Calculated properties

- CsDyS$_2$ (cesium dysprosium sulfide) (P6$_3$/mmc): r2SCAN+rVV10 hole mass (in the ab plane) 0.86 m_e, hole mass (along c) 11 m_e
- RbLiCl$_2$ (rubidium lithium chloride) (Cmcm): r2SCAN+rVV10 shifted to the HSE06 gap onset of direct absorption at 1 per μm 6.78 eV, calculated onset above band gap 0.18 eV, onset of direct absorption at 10 per μm 7.79 eV, direct absorption at 589 nm 0.00 per μm, efficiency of an ideal solar cell 0.5 μm thick by direct absorption 0.0 %
- Ti-Nb compound Ti$_4$Nb$_3$ (I4/mmm): r²SCAN formation energy 0.05 eV/atom
- Ag3AuTe2 (Ibam, #72): r2SCAN+rVV10 states at the Fermi level per eV per atom of its element (Ag 4d) 0.033, states at the Fermi level per eV per atom of its element (Au 5d) 0.025, states at the Fermi level per eV per atom of its element (Te 5s) 0.002, states at the Fermi level per eV per atom of its element (Te 5p) 0.19
- Co$_2$VGe (cobalt vanadium germanide) (Fm$\bar{3}$m): r²SCAN magnetisation 0.75 T, spin polarisation at Fermi level 100 %
- Co-Zn compound Co$_2$Zn (Cmcm): r²SCAN formation energy 0.05 eV/atom
- CaIn$_4$SnS$_8$ (calcium indium tin sulfide) (R3m): r2SCAN+rVV10 daylight through a 10 nm film 78 %, width of hyperbolic range 0.01 eV, mean interband ε2 from 800 to 2500 nm 0.86
- hexagonal gadolinium trihydroxide: r²SCAN gap slope with pressure 33.9 meV/GPa, calculated gap slope with log volume -2.60 eV, calculated least direct gap slope with log volume -2.60 eV, log moment slope with log volume 0.01, hydrostatic bulk modulus 76.7 GPa